Within RPBE, Sc5S6 [C2/m] (remark: +1.16 eV on another face) is found to have a N adsorption energy (RPBE) of 0.84 eV.